Relaxed structures from a DFT study of atomic F adsorbed on Al-terminated RuAl(100) precovered with 14.9 F per nm²

They can include metastable forms and reference structures, such as a clean host or a free molecule. Learned potentials proposed many of the starting structures, and made any amorphous part.

A slab (Al48F17Ru36), relaxed in rev-vdW-DF2 with the first 48 atoms held:
101
Lattice="10.7907 0 0 -4.1503 9.9606 0 0 0 25" pbc="T T F"
Al 0 0 6
Al 4.15 0.83 6
Al 8.3 1.66 6
Al 1.66 2.49 6
Al 5.81 3.32 6
Al -0.83 4.15 6
Al 3.32 4.98 6
Al 7.471 5.81 6
Al 0.83 6.64 6
Al 4.98 7.471 6
Al -1.66 8.3 6
Al 2.49 9.131 6
Ru 2.075 0.415 7.496
Ru 6.225 1.245 7.496
Ru -0.415 2.075 7.496
Ru 3.735 2.905 7.496
Ru 7.886 3.735 7.496
Ru 1.245 4.565 7.496
Ru 5.395 5.395 7.496
Ru -1.245 6.225 7.496
Ru 2.905 7.056 7.496
Ru 7.055 7.886 7.496
Ru 0.415 8.716 7.496
Ru 4.565 9.546 7.496
Al 0 0 8.993
Al 4.15 0.83 8.993
Al 8.3 1.66 8.993
Al 1.66 2.49 8.993
Al 5.81 3.32 8.993
Al -0.83 4.15 8.993
Al 3.32 4.98 8.993
Al 7.471 5.81 8.993
Al 0.83 6.64 8.993
Al 4.98 7.471 8.993
Al -1.66 8.3 8.993
Al 2.49 9.131 8.993
Ru 2.075 0.415 10.489
Ru 6.225 1.245 10.489
Ru -0.415 2.075 10.489
Ru 3.735 2.905 10.489
Ru 7.886 3.735 10.489
Ru 1.245 4.565 10.489
Ru 5.395 5.395 10.489
Ru -1.245 6.225 10.489
Ru 2.905 7.056 10.489
Ru 7.055 7.886 10.489
Ru 0.415 8.716 10.489
Ru 4.565 9.546 10.489
Al 4.151 0.83 11.873
Al 1.696 2.507 11.948
Al 7.471 5.81 11.873
Al 4.978 7.431 11.948
Al 8.283 1.671 12.032
Al 5.846 3.296 11.983
Al -0.828 4.19 11.95
Al 3.391 4.933 12.02
Al 0.761 6.687 12.019
Al -1.699 8.326 11.983
Al 2.454 9.114 11.95
Al -4.132 9.948 12.032
Ru -0.36 2.156 13.429
Ru 1.253 4.576 13.404
Ru 2.899 7.044 13.404
Ru 4.511 9.464 13.43
Ru 2.178 0.51 13.491
Ru 6.125 1.154 13.489
Ru 3.823 2.768 13.495
Ru 7.931 3.862 13.488
Ru 5.556 5.368 13.496
Ru -1.402 6.258 13.492
Ru 7.007 7.753 13.492
Ru 0.325 8.849 13.492
Al 10.713 0.052 14.884
Al 8.377 1.609 14.883
Al 3.365 4.95 14.881
Al 0.787 6.669 14.881
Al 1.706 2.671 15.221
Al 6.012 3.186 15.24
Al -0.682 4.264 15.214
Al 4.832 7.36 15.222
Al -1.869 8.44 15.239
Al 2.442 8.951 15.215
Al 4.146 0.834 15.693
Al 7.464 5.815 15.693
F 9.544 0.831 16.116
F 7.38 2.275 16.214
F 2.576 3.995 16.203
F 0.201 5.577 16.201
F 3.943 6.046 16.203
F 1.571 7.629 16.201
F -3.233 9.35 16.218
F 0.218 3.031 16.27
F 3.927 8.594 16.271
F 5.766 0.149 16.355
F 2.53 1.516 16.366
F 4.832 2.404 16.402
F 6.28 4.577 16.402
F 8.719 4.582 16.351
F -2.134 7.046 16.398
F 6.214 7.043 16.369
F -0.684 9.22 16.398

A slab (Al48F17Ru36), relaxed in rev-vdW-DF2 with the first 48 atoms held:
101
Lattice="10.7907 0 0 -4.1503 9.9606 0 0 0 25" pbc="T T F"
Al 0 0 6
Al 4.15 0.83 6
Al 8.3 1.66 6
Al 1.66 2.49 6
Al 5.81 3.32 6
Al -0.83 4.15 6
Al 3.32 4.98 6
Al 7.471 5.81 6
Al 0.83 6.64 6
Al 4.98 7.471 6
Al -1.66 8.3 6
Al 2.49 9.131 6
Ru 2.075 0.415 7.496
Ru 6.225 1.245 7.496
Ru -0.415 2.075 7.496
Ru 3.735 2.905 7.496
Ru 7.886 3.735 7.496
Ru 1.245 4.565 7.496
Ru 5.395 5.395 7.496
Ru -1.245 6.225 7.496
Ru 2.905 7.056 7.496
Ru 7.055 7.886 7.496
Ru 0.415 8.716 7.496
Ru 4.565 9.546 7.496
Al 0 0 8.993
Al 4.15 0.83 8.993
Al 8.3 1.66 8.993
Al 1.66 2.49 8.993
Al 5.81 3.32 8.993
Al -0.83 4.15 8.993
Al 3.32 4.98 8.993
Al 7.471 5.81 8.993
Al 0.83 6.64 8.993
Al 4.98 7.471 8.993
Al -1.66 8.3 8.993
Al 2.49 9.131 8.993
Ru 2.075 0.415 10.489
Ru 6.225 1.245 10.489
Ru -0.415 2.075 10.489
Ru 3.735 2.905 10.489
Ru 7.886 3.735 10.489
Ru 1.245 4.565 10.489
Ru 5.395 5.395 10.489
Ru -1.245 6.225 10.489
Ru 2.905 7.056 10.489
Ru 7.055 7.886 10.489
Ru 0.415 8.716 10.489
Ru 4.565 9.546 10.489
Al 0.01 0.016 12.042
Al 4.232 0.812 11.977
Al 8.34 1.677 11.951
Al 1.68 2.521 11.968
Al 5.858 3.252 11.977
Al -0.877 4.218 11.977
Al 3.3 4.95 11.968
Al 7.431 5.793 11.951
Al 0.749 6.658 11.977
Al 4.97 7.455 12.042
Al -1.66 8.343 11.951
Al 2.49 9.088 11.951
Ru 2.17 0.474 13.431
Ru -0.397 2.185 13.431
Ru 3.811 2.855 13.445
Ru 1.169 4.616 13.445
Ru 5.377 5.285 13.431
Ru 2.81 6.997 13.431
Ru 6.396 1.131 13.491
Ru 7.886 3.735 13.498
Ru -1.415 6.339 13.491
Ru 7.087 7.864 13.486
Ru 0.415 8.716 13.498
Ru 4.533 9.567 13.486
Al 1.716 2.575 14.945
Al 3.264 4.896 14.945
Al 0.154 0.231 15.138
Al 4.826 7.239 15.138
Al 4.466 0.739 15.23
Al 6.016 3.063 15.23
Al -1.036 4.407 15.231
Al 0.514 6.731 15.23
Al 8.605 1.835 15.275
Al 7.166 5.636 15.275
Al -1.616 8.649 15.275
Al 2.446 8.782 15.275
F 9.505 0.539 16.224
F 1.04 1.559 16.235
F 4.7 2.262 16.23
F 2.489 3.736 16.159
F 0.28 5.209 16.23
F 3.941 5.911 16.235
F 6.267 6.931 16.224
F 3.988 8.45 16.224
F -3.158 8.98 16.224
F 3.261 0.056 16.352
F 7.23 2.114 16.36
F -1.202 3.032 16.353
F 6.182 4.438 16.352
F 8.541 5.356 16.36
F 1.719 7.414 16.353
F -0.829 7.487 16.36
F 1.659 9.944 16.36

A slab (Al48F16Ru36), relaxed in rev-vdW-DF2 with the first 48 atoms held:
100
Lattice="10.7907 0 0 -4.1503 9.9606 0 0 0 25" pbc="T T F"
Al 0 0 6
Al 4.15 0.83 6
Al 8.3 1.66 6
Al 1.66 2.49 6
Al 5.81 3.32 6
Al -0.83 4.15 6
Al 3.32 4.98 6
Al 7.471 5.81 6
Al 0.83 6.64 6
Al 4.98 7.471 6
Al -1.66 8.3 6
Al 2.49 9.131 6
Ru 2.075 0.415 7.496
Ru 6.225 1.245 7.496
Ru -0.415 2.075 7.496
Ru 3.735 2.905 7.496
Ru 7.886 3.735 7.496
Ru 1.245 4.565 7.496
Ru 5.395 5.395 7.496
Ru -1.245 6.225 7.496
Ru 2.905 7.056 7.496
Ru 7.055 7.886 7.496
Ru 0.415 8.716 7.496
Ru 4.565 9.546 7.496
Al 0 0 8.993
Al 4.15 0.83 8.993
Al 8.3 1.66 8.993
Al 1.66 2.49 8.993
Al 5.81 3.32 8.993
Al -0.83 4.15 8.993
Al 3.32 4.98 8.993
Al 7.471 5.81 8.993
Al 0.83 6.64 8.993
Al 4.98 7.471 8.993
Al -1.66 8.3 8.993
Al 2.49 9.131 8.993
Ru 2.075 0.415 10.489
Ru 6.225 1.245 10.489
Ru -0.415 2.075 10.489
Ru 3.735 2.905 10.489
Ru 7.886 3.735 10.489
Ru 1.245 4.565 10.489
Ru 5.395 5.395 10.489
Ru -1.245 6.225 10.489
Ru 2.905 7.056 10.489
Ru 7.055 7.886 10.489
Ru 0.415 8.716 10.489
Ru 4.565 9.546 10.489
Al 4.161 0.834 11.889
Al 5.838 3.289 11.938
Al 7.47 5.822 11.889
Al -1.7 8.315 11.938
Al 0.004 0.022 12.05
Al 8.32 1.672 12.049
Al 1.692 2.477 11.977
Al -0.855 4.175 11.977
Al 3.395 4.947 12.004
Al 0.77 6.697 12.004
Al 4.977 7.435 11.967
Al 2.459 9.114 11.967
Ru 1.267 4.598 13.357
Ru 2.895 7.039 13.424
Ru 2.191 0.396 13.461
Ru 6.168 1.164 13.493
Ru 3.87 2.81 13.477
Ru 7.823 3.834 13.46
Ru 5.552 5.344 13.502
Ru -1.384 6.314 13.476
Ru 7.003 7.801 13.494
Ru 0.307 8.84 13.501
Ru 4.519 9.476 13.466
Ru -0.336 2.194 13.57
Al 3.337 4.908 14.896
Al 0.757 6.628 14.895
Al 10.704 0.09 14.96
Al 8.417 1.614 14.96
Al 1.781 2.546 14.972
Al -0.825 4.284 14.97
Al 4.779 7.297 15.232
Al 2.406 8.879 15.23
Al 5.965 3.15 15.279
Al -1.879 8.38 15.279
Al 4.146 0.81 15.659
Al 7.449 5.801 15.659
F 2.349 3.921 16.107
F 0.224 5.338 16.107
F 9.524 0.799 16.238
F 7.35 2.26 16.241
F -3.232 9.315 16.243
F 5.762 0.11 16.341
F 2.5 1.482 16.282
F 8.704 4.539 16.278
F 3.913 5.937 16.252
F 6.184 7.022 16.345
F 1.484 7.557 16.252
F 3.879 8.518 16.297
F 6.273 4.561 16.404
F -0.694 9.206 16.403
F 4.803 2.359 16.456
F -2.161 7.001 16.455
